## RuCo2NiSi8 (space group P4/mmm), +3% biaxial (001) strain at constant perpendicular cell length
r2SCAN meta-GGA results
mean distance to the closest neighbouring atom: 2.366 Å
d_min(Ni–first shell): 2.405 Å
longest Ni bond length in the first coordination shell: 2.405 Å

## tantalum(V) oxide (space group Cmmm), +2% biaxial (001) strain at constant perpendicular cell length
DFT (PBEsol) results
mean distance to the closest neighbouring atom: 1.962 Å
d_min(Ta–first shell): 1.933 Å
longest Ta bond length in the first coordination shell: 2.240 Å

## CrTiSi3C5 (space group P3m1), +1% biaxial strain in the (0001) plane, other dimensions held
r2SCAN meta-GGA results
mean distance to the closest neighbouring atom: 1.920 Å
d_min(Ti–first shell): 1.996 Å
longest Ti bond length in the first coordination shell: 2.098 Å

## RbBrF6 (space group R-3m), on the lattice of KBrF6
HSE06 hybrid DFT results
mean distance to the closest neighbouring atom: 1.995 Å
average distance from the Rb site to its 12 nearest neighbors: 2.995 Å

## Cs2PbBrI3 (space group Immm), +1.6% biaxial (001) strain at constant perpendicular cell length
r2SCAN meta-GGA results
mean distance to the closest neighbouring atom: 3.337 Å
d_min(Br–first shell): 3.014 Å
longest Br bond length in the first coordination shell: 3.014 Å

## KGaGe (space group P63/mmc), in the unit cell of KGaSi
r2SCAN meta-GGA results
mean distance to the closest neighbouring atom: 2.805 Å
average distance from the Ge site to its 3 nearest neighbors: 2.396 Å

## CsClBr6 (space group R-3m)
DFT (PBEsol) results
mean distance to the closest neighbouring atom: 2.587 Å
lattice parameter along the a axis: 10.89 Å
c-axis length: 8.442 Å
d_avg (Br site to first-shell neighbours): 2.375 Å

## RuCu3 (space group Pmmm), in the unit cell of RuIr3
r2SCAN meta-GGA results
mean distance to the closest neighbouring atom: 2.684 Å
average distance from the Cu site to its 12 nearest neighbors: 2.709 Å

## stannic oxide (space group Pbca), +1.5% biaxial (001) strain at constant perpendicular cell length
HSE06 hybrid DFT results
mean distance to the closest neighbouring atom: 2.066 Å
d_min(O–first shell): 2.059 Å

## BaCaZnTe3 (space group Cmcm), +2.25% [001]/[100] shear strain
r2SCAN meta-GGA results
mean distance to the closest neighbouring atom: 2.891 Å
d_min(Zn–first shell): 2.639 Å
longest Zn bond length in the first coordination shell: 2.772 Å

## K2Na2TiTe4 (space group C222), +2% biaxial strain in the (100) plane, other dimensions held
HSE06 hybrid DFT results
mean distance to the closest neighbouring atom: 2.942 Å
d_min(Na–first shell): 3.042 Å
longest Na bond length in the first coordination shell: 3.086 Å

## chalcopyrite zinc silicon phosphide, +2% biaxial (100) strain at constant perpendicular cell length
r2SCAN meta-GGA results
mean distance to the closest neighbouring atom: 2.308 Å
d_min(Si–first shell): 2.278 Å
longest Si bond length in the first coordination shell: 2.281 Å

## RbBe2F5 (space group C2), +6.75% [001]/[010] shear strain
r2SCAN meta-GGA results
mean distance to the closest neighbouring atom: 1.673 Å
d_min(Be–first shell): 1.487 Å
longest Be bond length in the first coordination shell: 1.580 Å

## SrAuAs (space group P63mc), on the lattice of CaAuAs
DFT (PBEsol) results
mean distance to the closest neighbouring atom: 2.752 Å
average distance from the Sr site to its 12 nearest neighbors: 3.195 Å

## MoV2S6 (space group R-3), in the unit cell of MoSn2S6
rVV10 results
mean distance to the closest neighbouring atom: 2.353 Å
average distance from the V site to its 6 nearest neighbors: 2.508 Å

## CuHg2BS4 (space group I-4), ε = +1.5% along [100], all other strain components zero
r2SCAN meta-GGA results
mean distance to the closest neighbouring atom: 2.155 Å
d_min(S–first shell): 1.949 Å
longest S bond length in the first coordination shell: 1.951 Å

## Ge2Sn4SiC (space group Amm2), ε = +1.6% along [100], all other strain components zero
r2SCAN meta-GGA results
mean distance to the closest neighbouring atom: 2.344 Å
d_min(Ge–first shell): 2.073 Å
longest Ge bond length in the first coordination shell: 2.073 Å

## LaIrAs (space group I41md), +2% biaxial (100) strain at constant perpendicular cell length
r2SCAN meta-GGA results
mean distance to the closest neighbouring atom: 2.746 Å
d_min(As–first shell): 2.482 Å
longest As bond length in the first coordination shell: 2.511 Å

## Mg4GeSiO8 (space group P3m1), in the unit cell of Mg4SnSiO8
r2SCAN meta-GGA results
mean distance to the closest neighbouring atom: 1.825 Å
average distance from the Ge site to its 4 nearest neighbors: 1.778 Å

## Au3SF2 (space group Immm), ε = +2.4% along [100], all other strain components zero
r2SCAN+D3(BJ) results
mean distance to the closest neighbouring atom: 2.273 Å
d_min(S–first shell): 2.348 Å
longest S bond length in the first coordination shell: 2.461 Å

## Be2SnGeP4 (space group I-4), -1.5% biaxial (001) strain at constant perpendicular cell length
HSE06 hybrid DFT results
mean distance to the closest neighbouring atom: 2.211 Å
d_min(Be–first shell): 2.145 Å
longest Be bond length in the first coordination shell: 2.169 Å

## Au2AlGaS4 (space group I-4), in the unit cell of Ag2AlGaS4
r2SCAN meta-GGA results
mean distance to the closest neighbouring atom: 2.346 Å
average distance from the Au site to its 4 nearest neighbors: 2.540 Å

## Ag2ZnSnS4 (space group I-42m), +1% biaxial strain in the (110) plane, other dimensions held
HSE06 hybrid DFT results
mean distance to the closest neighbouring atom: 2.441 Å
d_min(Ag–first shell): 2.585 Å
longest Ag bond length in the first coordination shell: 2.589 Å

## Y2CoPtB (space group P4/mmm), +3% biaxial (110) strain at constant perpendicular cell length
r2SCAN meta-GGA results
mean distance to the closest neighbouring atom: 2.405 Å
d_min(Pt–first shell): 3.167 Å
longest Pt bond length in the first coordination shell: 3.167 Å

## NiPtSn2 (space group P-3m1), in the unit cell of NiPtBi2
r2SCAN meta-GGA results
mean distance to the closest neighbouring atom: 2.724 Å
average distance from the Sn site to its 6 nearest neighbors: 2.808 Å

## BaCd2 (space group Fd-3m), in the unit cell of BaIn2
r2SCAN meta-GGA results
mean distance to the closest neighbouring atom: 3.394 Å
average distance from the Cd site to its 6 nearest neighbors: 3.210 Å

## CaAgMgSi2 (space group I-4m2), in the unit cell of CaAgZnSi2
r2SCAN meta-GGA results
mean distance to the closest neighbouring atom: 2.562 Å
average distance from the Mg site to its 4 nearest neighbors: 2.575 Å

## SrInSn (space group P63mc), in the unit cell of SrHgSn
r2SCAN meta-GGA results
mean distance to the closest neighbouring atom: 3.052 Å
average distance from the In site to its 10 nearest neighbors: 3.355 Å

## SnSi3 (space group P-3m1), in the unit cell of GeSi3
r2SCAN meta-GGA results
mean distance to the closest neighbouring atom: 2.324 Å
average distance from the Sn site to its 4 nearest neighbors: 2.453 Å

## NaCdPSe4 (space group I-4), on the lattice of NaCdPS4
r2SCAN meta-GGA results
mean distance to the closest neighbouring atom: 2.333 Å
d_avg (Se site to first-shell neighbours): 2.205 Å

## TiSn2Se6 (space group C2/m), -3% biaxial strain in the (001) plane, other dimensions held
r2SCAN+rVV10 results
mean distance to the closest neighbouring atom: 2.611 Å
d_min(Sn–first shell): 2.652 Å
longest Sn bond length in the first coordination shell: 2.743 Å

## BaGa (space group R-3m), ε = +3% along [11-20], all other strain components zero
r2SCAN meta-GGA results
mean distance to the closest neighbouring atom: 3.027 Å
d_min(Ba–first shell): 3.488 Å
longest Ba bond length in the first coordination shell: 3.537 Å